First-principles data

hybrid DFT (HSE06) gives copper substituting for aluminum (CuAl) in α-Al₂O₃ (charge 0, spin 1, about C3 symmetry, nucleus: O with 3 Al at 1.86 to 1.97 Å and 1 Cu at 2.00 Å, 2.0 Å from the atom with the most spin, mean of 3 alike) a ¹⁷O hyperfine coupling (A_xx + A_yy + A_zz)/3 of -24.9 MHz, an anisotropic ¹⁷O hyperfine coupling constant b (A∥ = a + 2b) of -13.5 MHz, an electric quadrupole interaction constant eQV_zz/h of O-17 of 2.88 MHz, an asymmetry of the EFG tensor of 0.84, a spin density integrated over the atom's Voronoi cell of 0.145 electrons and an atomic s spin population ρ_s (PAW sphere) of 0.007 electrons.
DD-PBE0 on HSE06 geometries gives a silicon vacancy (VSi) in alpha-quartz SiO₂ in P3₂21, #154 (charge -3, spin 1/2, about C1 symmetry, nucleus: O with 2 Si at 1.58 to 1.82 Å, part of the defect, 2.97 Å from the atom with the most spin) (remark: HSE06, which gave the structure, may spread the hole too far) a ¹⁷O hyperfine coupling (A_xx + A_yy + A_zz)/3 of 0.70 MHz, an anisotropic ¹⁷O hyperfine coupling constant b (A∥ = a + 2b) of -0.24 MHz, an electric quadrupole interaction constant eQV_zz/h of O-17 of -5.97 MHz and a spin density integrated over the atom's Voronoi cell of -0.001 electrons.